Computed values

Calculations on boron interstitial migration in beta-Ga₂O₃ (path: the lowest for long-range travel along one line, charge +3) with HSE06 (remark: not checked against measurements) yield a migration energy of 1.20 eV.
With r2SCAN, we obtain for cobalt interstitial migration in Ta (space group P4₂/mnm) (remark: not checked against measurements; activation energies built on it missed their lab check) an activation energy for migration in three dimensions of 1.18 eV.
Calculations on manganese diffusion by exchange with a vacancy in WC (space group P-6m2) (on C's site, paired with a vacancy of C) with r2SCAN (remark: not checked against measurements; activation energies built on it missed their lab check) yield an activation energy for migration within the (001) plane of 3.58 eV and an upper-bound activation energy for migration in three dimensions of 5.17 eV.
Calculations on diffusion of the Ru vacancy along the coincidence interface of RuAl(110) with Ti(0001) (matched at 10:18 surface cells, rotated by 5.3°, Ti strained by -2.2% and -4.2%) with RPBE (remark: the same calculation in r2SCAN missed its lab check; an idealized interface) yield an activation energy for migration along [001] of 2.30 eV, an activation energy for migration along [1-10] of 1.92 eV, a minimum migration barrier over directions, relative to the bulk value of -0.04 eV and a migration barrier in the easiest direction minus the bulk's, plus the segregation energy of -0.19 eV.
With optB86b-vdW on r2SCAN geometries, we obtain for aluminum interstitial migration in Ta₅N₆ (space group P6₃/mcm) (remark: not checked against measurements; a lower path may be missing) an activation energy for migration within the (001) plane of 3.57 eV, an upper-bound activation energy for migration in three dimensions of 9.62 eV and a transition-state solution energy of Al, highest saddle, vs. elemental bulk Al of 4.13 eV.
With PBEsol, we obtain for Si on Y's site paired with one Y vacancy in YSi (space group Cmcm) (remark: the same calculation in r2SCAN missed its lab check on diffusion in compounds; a lower path may exist) an E_m along c of 1.60 eV, a defect formation energy plus migration barrier along the c axis, stoichiometric crystal at 300 °C of 6.09 eV and an activation energy for c-axis migration, measured from the lowest-lying metastable configuration on the path of 1.44 eV.
With PBEsol, we obtain for Nb migration by the vacancy mechanism in hcp Ru (space group P63/mmc) (path: the lowest for long-range travel, on Ru's site, paired with a vacancy of Ru) a migration energy of 2.51 eV.
Calculations on In migration by the interstitial mechanism in WSi2 (space group I4/mmm) with RPBE on r2SCAN geometries (remark: not checked against measurements; a lower, disordered structure isn't counted) yield an activation energy for migration within the (001) plane of 1.90 eV and an upper-bound activation energy for migration in three dimensions of 3.40 eV.
Calculations on the Ti adatom on Si-terminated FeB-type TiSi(110) (top atoms shifted to the lowest form found in the cut's own cell) with PBEsol (remark: the same calculation in r2SCAN missed its lab check on pure metals' adatoms; its lowest form is Ti on Si's site plus Si adatom; uses lower magnetic states in which it wasn't relaxed; this form of the face wouldn't be stable in equilibrium) yield an E_m (∥ [001]) of 1.26 eV, a diffusion activation energy parallel to [001], including the defect formation energy, for the stoichiometric crystal at 300 °C of 2.28 eV and a hopping barrier along [001] measured from the deepest metastable state on the hop path of 1.01 eV.
With HSE06, we obtain for magnesium interstitial migration in c-BN (path: the lowest for long-range travel, charge +2) (remark: not checked against measurements) a migration energy of 1.45 eV, an activation volume for migration (positive when the barrier increases with pressure) of 3.7 Å³, a biaxial strain sensitivity of the activation energy for migration, (001) plane, tension positive of -145 meV/%, a lowest (signed) strain coefficient of the migration energy among orientations, under uniaxial tension along [110] of -215 meV/% and a maximum strain derivative of the migration barrier over orientations, uniaxial stress along [110] (tensile strain positive) of 68 meV/%.
With PBEsol, we obtain for an aluminum-site vacancy in ZrAl (space group Cmcm) (remark: the same calculation in r2SCAN missed its lab check on diffusion in compounds; a lower path may exist) a migration energy along the b axis of 4.66 eV and an activation energy for diffusion along b (formation + migration), stoichiometric crystal at 300 °C of 6.84 eV.
Calculations on nickel diffusion by exchange with a vacancy in MoN (space group Pnma) (on Mo's site, paired with a vacancy of Mo, axes b < c < a) with HSE06 on r2SCAN geometries (remark: not checked against measurements; the perfect host can distort, which makes this less sure; a hybrid on so coarse a k-mesh is unreliable in a metal; activation energies built on it missed their lab check) yield an E_m along [010] of 1.94 eV.
With PBEsol, we obtain for vacancy-assisted diffusion of substitutional zirconium on nickel sites in MnP-type NiSi (path: the lowest for long-range travel along one line) (remark: not checked against measurements) a migration energy of 2.21 eV.
With r2SCAN, we obtain for Co migration by the vacancy mechanism in MoP (space group P-6m2) (on Mo's site, paired with a vacancy of Mo) (remark: not checked against measurements; activation energies built on it missed their lab check) an activation energy for migration within the (001) plane of 3.79 eV, an upper-bound activation energy for migration in three dimensions of 4.92 eV and a peak energy of the highest impurity–vacancy exchange step, measured from the most strongly bound impurity–vacancy pair of 1.20 eV.
Calculations on a tungsten-site vacancy in W₅Si₃ (space group I4/mcm) with r2SCAN (remark: this method missed its lab check on diffusion in compounds) yield an in-plane migration energy E_m (⊥ c) of 4.53 eV, an E_a for diffusion in the a–b plane, formation energy included, stoichiometric material at 300 °C of 5.02 eV, an E_m along c of 3.00 eV and a defect formation energy plus migration barrier along the c axis, stoichiometric crystal at 300 °C of 3.50 eV.
With r2SCAN, we obtain for zinc interstitial migration in diamond (C) (path: the lowest for long-range travel, charge +2) a migration energy of 0.66 eV.
Calculations on silver interstitial migration in baddeleyite (ZrO₂) (path: the lowest for long-range travel, charge +1) with HSE06 (remark: not checked against measurements) yield a migration energy of 2.36 eV.
Calculations on tungsten interstitial migration in V₂N (space group P-31m) with optB86b-vdW on r2SCAN geometries (remark: not checked against measurements; a lower path may be missing) yield an activation energy for migration within the (001) plane of 1.87 eV, a transition-state solution energy of W, highest saddle, vs. elemental bulk W of 8.00 eV and a diffusion barrier between interstitial sites, excluding paths that rest on a host atom's site of 2.26 eV.
Calculations on interstitial lithium in LiAl (space group Fd-3m) with RPBE (remark: the same calculation in r2SCAN missed its lab check on diffusion in compounds) yield a migration energy of 0.11 eV.
Calculations on silicon diffusion by exchange with a vacancy in Ta₂C (space group P-3m1) (on Ta's site, paired with a vacancy of Ta) with HSE06 on r2SCAN geometries (remark: not checked against measurements; a hybrid on so coarse a k-mesh is unreliable in a metal; activation energies built on it missed their lab check) yield an activation energy for migration within the (001) plane of 3.93 eV and a peak energy of the highest impurity–vacancy exchange step, measured from the most strongly bound impurity–vacancy pair of 3.93 eV.
Calculations on Co migration by the vacancy mechanism in Hf (space group P63/mmc) (on Hf's site, paired with a vacancy of Hf) with optB86b-vdW on r2SCAN geometries (remark: not checked against measurements; a lower path may be missing; may be too low, as another hop didn't converge) yield an activation energy for migration within the (001) plane of 0.75 eV and a peak energy of the highest impurity–vacancy exchange step, measured from the most strongly bound impurity–vacancy pair of 0.75 eV.
With PBEsol, we obtain for the hafnium vacancy on the Hf/Si-terminated (110) face of HfSi in the FeB structure (ideal cut) (remark: the same calculation in r2SCAN missed its lab check on pure metals' adatoms; another, rearranged cut of this plane is lower; this ideal face wouldn't be stable in equilibrium) an E_m (∥ [001]) of 3.77 eV.
Calculations on the Al adatom on Al/Ni-terminated D513 Ni2Al3(01-11) (ideal cut, lowest-energy termination) with RPBE (remark: the same calculation in r2SCAN missed its lab check on pure metals' adatoms; this ideal face wouldn't be stable in equilibrium) yield an E_m (∥ [100]) of 0.40 eV, a diffusion activation energy parallel to [100], including the defect formation energy, for the stoichiometric crystal at 300 °C of 0.67 eV, a migration energy E_m for motion across [100] of 0.59 eV and a Q_⊥ (E_f + E_m) for diffusion perpendicular to [100], stoichiometric crystal at 300 °C of 0.86 eV.
With PBEsol, we obtain for Ta_ad on Al-terminated D0_22-Al₃Ta(001) (ideal cut, lowest-energy termination) (remark: the same calculation in r2SCAN missed its lab check on pure metals' adatoms; its lowest form is Ta on Al's site plus Al adatom; this ideal face wouldn't be stable in equilibrium) a migration energy of 3.19 eV, an activation energy for diffusion (formation + migration), stoichiometric crystal at 300 °C of 4.33 eV and a saddle-point energy relative to the unreconstructed defect of 1.16 eV.
Calculations on the Al adatom on Al/Sc-terminated L12 Al3Sc(111) (ideal cut) with RPBE (remark: the same calculation in r2SCAN missed its lab check on pure metals' adatoms) yield a migration energy of 0.75 eV and an activation energy for diffusion (formation + migration), stoichiometric crystal at 300 °C of 1.06 eV.
Calculations on diffusion of the interstitial H along the Σ5 (310)[001] symmetric tilt grain boundary in diamond-cubic Si (charge +1) with PBEsol (remark: not checked against measurements; no finite-size charge correction) yield an activation energy for migration along [001] of 0.60 eV, an activation energy for migration along [1-30] of 0.57 eV and a minimum migration barrier over directions, relative to the bulk value of 0.26 eV.
With PBEsol, we obtain for bromine interstitial migration in ferroelectric orthorhombic HfO₂ (path: the lowest for long-range travel along one line, charge +1) (remark: not checked against measurements) a migration energy of 0.78 eV.
Calculations on Cu migration by the vacancy mechanism in NbN (space group P-6m2) (on Nb's site, paired with a vacancy of Nb) with PBEsol on r2SCAN geometries (remark: not checked against measurements; activation energies built on it missed their lab check) yield an activation energy for migration within the (001) plane of 2.39 eV, an upper-bound activation energy for migration in three dimensions of 3.69 eV and a peak energy of the highest impurity–vacancy exchange step, measured from the most strongly bound impurity–vacancy pair of 0.87 eV.
With PBEsol, we obtain for the Al adatom on Al/Rh-terminated CsCl-type RhAl(110) (ideal cut) (remark: the same calculation in r2SCAN missed its lab check on pure metals' adatoms) an E_m (∥ [001]) of 0.79 eV, a diffusion activation energy parallel to [001], including the defect formation energy, for the stoichiometric crystal at 300 °C of 1.61 eV, a migration energy E_m for motion across [001] of 0.80 eV and a Q_⊥ (E_f + E_m) for diffusion perpendicular to [001], stoichiometric crystal at 300 °C of 1.62 eV.
With optB86b-vdW on r2SCAN geometries, we obtain for vacancy-assisted diffusion of substitutional tungsten on tantalum sites in Ta₄N₃ (space group I4/mmm) (an ordered alloy) (remark: not checked against measurements; a lower path may be missing; activation energies built on it missed their lab check) an activation energy for migration within the (001) plane of 3.94 eV, an upper-bound activation energy for migration in three dimensions of 5.33 eV and a peak energy of the highest impurity–vacancy exchange step, measured from the most strongly bound impurity–vacancy pair of 3.55 eV.
With RPBE, we obtain for diffusion of the Al vacancy along the coincidence interface of RhAl(110) with O-terminated α-quartz SiO2(0001) (matched at 10:6 surface cells, rotated by 0°, SiO2 strained by 0.9% and -1.1%) (remark: the same calculation in r2SCAN missed its lab check; an idealized interface; metastable, as the host can rebuild around the defect) an activation energy for migration along [001] of 1.55 eV, an activation energy for migration along [1-10] of 2.02 eV, a minimum migration barrier over directions, relative to the bulk value of -0.41 eV and a migration barrier in the easiest direction minus the bulk's, plus the segregation energy of 0.67 eV.
Calculations on copper diffusion by exchange with a vacancy in TiN (space group Fm-3m) (on Ti's site, paired with a vacancy of Ti) with optB86b-vdW on r2SCAN geometries (remark: not checked against measurements; activation energies built on it missed their lab check) yield an activation energy for migration in three dimensions of 2.94 eV and a peak energy of the highest impurity–vacancy exchange step, measured from the most strongly bound impurity–vacancy pair of 0.29 eV.